## RhCl(PF3)2(ads) → Rh(PF3)2(ads) + Cl(ads) on Rh(111) at a Si precoverage of 10.2 nm⁻², lateral cell area: 1.57 nm²
r2SCAN+rVV10//rev-vdW-DF2 results
remark: the same calculation in rev-vdW-DF2 missed its lab check on clean surfaces' barriers; no saddle, as the path falls straight to the products; the slab's lower magnetic state isn't used
top of the proposed energy profile, with the gas-phase reactant as the zero of energy: -4.10 eV